{"formula": "Ru₅Rh", "sg": "#155", "case": "(101̄0) surface plane, 4.0 Å film", "xc": "PET-OMat-S (machine-learned potential)", "surface energy [J/m2]": 3.00}
{"formula": "BaCuCrAs₂", "sg": "#119", "case": "neutral chromium-site vacancy (V_Cr), 25-atom cell, from the pure elements", "xc": "r2SCAN+rVV10", "remark": "doubtful: it includes the strain energy of another functional's geometry", "formation energy [eV]": 1.32}